DFT results

intact Al–O bond near the amorphous Al2O3/amorphous SiO2 interface, 0.6 Å into the amorphous Al2O3 from interface 1, total charge 0, reaction: Al-O + H2 → Al-H + H-O by r2SCAN (remark: one path at one site in one model; not checked against measurements) → energy change from the isolated neutral site and gaseous H2 to the initial state 0.18 eV, transition-state energy relative to the isolated neutral site and gas-phase H2 2.20 eV, energy of the final state with respect to the neutral site plus free H2 1.52 eV